Formula, Symmetry, System, Method, Remark, Result
rhombohedral Fe2Sc3InS8, "R-3m, rhombohedral", -, DFT-PBE, doubtful, density of states within about 0.4 eV of the Fermi level 0.428 states/eV per atom; spin polarisation near the Fermi level -96.85 %
PtSe2 (platinum(IV) selenide), -, "substitutional antimony on the selenium site in a sheet, Sb doping level: 7.14%", DFT-PBE, -, density of states within about 0.4 eV of the Fermi level 0.262 states/eV per atom
Ge3C, P3m1, -, SCAN, -, density of states within about 0.4 eV of the Fermi level 0.186 states/eV per atom
tetragonal Ni12AlGaSi2, "I4/mmm, tetragonal", -, PW91, doubtful, density of states within about 0.4 eV of the Fermi level 0.708 states/eV per atom
cubic MnV3Fe4Co4Si4, "P-43m, cubic", -, DFT-PBE, -, density of states within about 0.4 eV of the Fermi level 0.585 states/eV per atom; spin polarisation near the Fermi level 68.64 %; largest spin moment on one atom 2.930 μB; energy of mixing from VFeCoSi and MnFeCoSi in the F-43m structure -8.701 meV/atom
trigonal TaGe2 (tantalum digermanide), "P3_212, trigonal", -, DFT-PBE, -, density of states within about 0.4 eV of the Fermi level 0.318 states/eV per atom
orthorhombic VMoB4, "Pmmm, orthorhombic", "neutral boron vacancy (site 2 of 2), supercell of 24 atoms", DFT-PBEsol, -, density of states within about 0.4 eV of the Fermi level 0.391 states/eV per atom
monoclinic Hf2Zr2TiN5, "C2/m, monoclinic", "neutral nitrogen vacancy (next to 2 Hf, 1 Ti and 3 Zr), supercell of 30 atoms", DFT-r2SCAN, -, density of states within about 0.4 eV of the Fermi level 0.369 states/eV per atom
rhombohedral WSiC2, "R3m, rhombohedral", "substitutional gallium on the silicon site, site fraction 1/7", DFT-r2SCAN, -, density of states within about 0.4 eV of the Fermi level 0.337 states/eV per atom
cubic Nb6BiSb, "Pm-3, cubic", "substitutional silicon on the antimony site, site fraction 1/4", DFT-r2SCAN, -, density of states within about 0.4 eV of the Fermi level 0.711 states/eV per atom
rhombohedral SnSi3Ge4, "R3m, rhombohedral", -, DFT-PBE, -, density of states within about 0.4 eV of the Fermi level 0.076 states/eV per atom
tetragonal HfZrN2, "P4/mmm, tetragonal", "substitutional tantalum on the zirconium site, biaxial ε_∥ = -0.8% on (001), doping level 1/8", revPBE, doubtful, density of states within about 0.4 eV of the Fermi level 0.291 states/eV per atom
tetragonal Hf2SiAs3, "P-4m2, tetragonal", -, DFT (LDA), -, density of states within about 0.4 eV of the Fermi level 0.298 states/eV per atom
orthorhombic PbSi2Ge3, "Imm2, orthorhombic", -, DFT-PBE, -, density of states within about 0.4 eV of the Fermi level 0.117 states/eV per atom
trigonal Be2YNbSi2, "P-3m1, trigonal", "neutral beryllium on the silicon site, supercell of 24 atoms", DFT-PBEsol, -, density of states within about 0.4 eV of the Fermi level 0.293 states/eV per atom
monoclinic CoPt2NiSi4, "Pm, monoclinic", -, DFT (LDA), -, density of states within about 0.4 eV of the Fermi level 0.267 states/eV per atom
cubic Mo3Fe3N, "Fd-3m, cubic", "neutral iron vacancy (6-fold site), supercell of 28 atoms", DFT-PBE, not the ground state, density of states within about 0.4 eV of the Fermi level 1.027 states/eV per atom; spin polarisation near the Fermi level 6.51 %; net spin moment of the cell 19.01 μB; largest spin moment on one atom 1.818 μB
3R-AgNiO2, R-3m, "neutral Ag vacancy, 28-atom cell", DFT-PBE, -, density of states within about 0.4 eV of the Fermi level 0.466 states/eV per atom; spin polarisation near the Fermi level 64.91 %; net spin moment of the cell 5.556 μB; largest spin moment on one atom 1.066 μB
hexagonal SrPtAs, "P6_3/mmc, hexagonal", -, DFT-r2SCAN, -, density of states within about 0.4 eV of the Fermi level 0.502 states/eV per atom
cubic HfPdAl, "F-43m, cubic", -, DFT-PBEsol, doubtful, density of states within about 0.4 eV of the Fermi level 1.124 states/eV per atom
MgAg3, I4/mmm, "neutral Mg-on-Ag antisite (site 1 of 2), 32-atom cell", DFT-PBEsol, -, density of states within about 0.4 eV of the Fermi level 0.280 states/eV per atom
cubic Mn2Co21B6, "Fm-3m, cubic", -, DFT-PBEsol, -, density of states within about 0.4 eV of the Fermi level 1.171 states/eV per atom; spin polarisation near the Fermi level -22.31 %; largest spin moment on one atom 2.388 μB
trigonal In3NAsSb, "P3m1, trigonal", "neutral nitrogen vacancy, supercell of 24 atoms", PBE+D3, -, density of states within about 0.4 eV of the Fermi level 0.289 states/eV per atom
delta3-molybdenum mononitride, -, -, revPBE, -, density of states within about 0.4 eV of the Fermi level 0.413 states/eV per atom
orthorhombic Ta3Nb2Si2C3, "Imm2, orthorhombic", -, optB88-vdW, -, density of states within about 0.4 eV of the Fermi level 0.515 states/eV per atom
CaF2-type cobalt disilicide, -, "neutral interstitial boron atom, supercell of 48 atoms", DFT-r2SCAN, -, density of states within about 0.4 eV of the Fermi level 0.259 states/eV per atom
tetragonal Mn2NiCuSb2, "P-4m2, tetragonal", -, DFT-PBEsol, -, density of states within about 0.4 eV of the Fermi level 0.389 states/eV per atom; spin polarisation near the Fermi level -4.89 %; largest spin moment on one atom 3.811 μB
tetragonal Hf2Ti6CN7, "I4/mmm, tetragonal", "substitutional lead on the titanium site (next to 1 C and 5 N), site fraction 1/12", DFT-PBE, -, density of states within about 0.4 eV of the Fermi level 0.387 states/eV per atom
orthorhombic Hf4ZrC4N, "Imm2, orthorhombic", -, rev-vdW-DF2, -, density of states within about 0.4 eV of the Fermi level 0.150 states/eV per atom; energy of mixing from Hf4ZrN5 and Hf4ZrC5 in the Immm structure -44.99 meV/atom
tetragonal Zr2Ag, "I4/mmm, tetragonal", "neutral zirconium vacancy, supercell of 27 atoms", DFT-PBE, "doubtful: the k-mesh, or the interpolation on it, may be too coarse", density of states within about 0.4 eV of the Fermi level 0.760 states/eV per atom
monoclinic NiCu2Au, "P2/m, monoclinic", -, DFT (LDA), -, density of states within about 0.4 eV of the Fermi level 0.600 states/eV per atom
lautite (CuAsS), "Pnma, orthorhombic", "substitutional phosphorus on the arsenic site, P doping level: 12.5%", PBEsol+D3(BJ), -, density of states within about 0.4 eV of the Fermi level 0.100 states/eV per atom